Computed values

MgZnSi2O6 in #8, under uniaxial strain of -1% in the [010] direction by PBEsol (remark: doubtful) → hole mass (harmonic mean over directions) 1.984 m_e
BaSn2P2 in #139 by PET-MAD-S 1.6 (machine-learned potential) → lowest optical phonon at the zone centre (negative if imaginary) 24.13 cm⁻¹
Mg2SSe in P4/mmm, +0.75% uniaxial strain along [110] by r²SCAN → volume 19 Å³ per atom
SnGe4SeTe4 in Cm, +1% biaxial strain in the (010) plane by PBEsol → energy relative to the unstrained cell 1.386 meV/atom, mean in-plane stress, positive in tension 0.898 GPa
Ir5NiGe3Si3 in #44, in the unit cell of Co5NiGe3Si3 by PBEsol → density of states within about 0.4 eV of the Fermi level 0.522 states/eV per atom
PbSiO4 in I-4 by GLLB-SC → calculated smallest direct gap 4.383 eV
WSeTe, two-dimensional crystal by HSE06 → calculated band gap 2.0 eV
GeSbSe in #52, (001) biaxial strain, ε = +0.75% by PBE+D3(BJ) → volume 29 Å³ per atom
In3GaAs2P2 in #115 by MACE-MPA-0+D3(BJ) (machine-learned potential) → shear modulus (Hill average) 26.10 GPa, Young's modulus (Hill average) 69.20 GPa, elastic constant C11 106.3 GPa, elastic constant C12 31.91 GPa, elastic constant C13 56.26 GPa, elastic constant C33 96.02 GPa
MgZn3O4 in P3m1, -3.6% biaxial strain in the (0001) plane, other dimensions held by PBEsol → hole mass (harmonic mean over directions) 0.684 m_e, energy relative to the unstrained cell 33.72 meV/atom, mean in-plane stress, positive in tension -13.20 GPa
nickel trialuminide (NiAl3) in #65 by AM05 → density of states within about 0.2 eV of the Fermi level 0.402 states/eV per atom
WRuSi4 in C2/m by LDA → volume 13 Å³ per atom
GaTiTaO6 in #102, at 7.5 GPa by PBE → electron effective mass 1.01 electron masses
RuTaCN in #186 by SevenNet-l3i5 (machine-learned potential) (remark: without LO-TO splitting) → highest zone-center phonon 626 cm⁻¹
Be2Ge in Fm-3m, +2.25% biaxial strain in the (110) plane by MACE-MPA-0 (machine-learned potential) (remark: without LO-TO splitting) → highest zone-center phonon 384 cm⁻¹
Sc2NbVAl4Sb4 in C222 by PBEsol → volume 19 Å³ per atom